DFT results

At the ωB97M-V/SMD//B3LYP-D4 level, the second transition state in the aqueous oxidation of the In-As bond of In(OH)2(H2O)-AsH2 (a cluster model of InAs) by H2O2 (3 further explicit waters, etchant at 1 mol/L, multistep oxidation; at this point: 2 H transfers) shows an In–As(leaving group) Wiberg bond index of 0.60, a charge of the central In in Knizia's intrinsic atomic orbital scheme of 1.44 e and a charge of the departing As atom in the intrinsic atomic orbital basis of 0.78 e.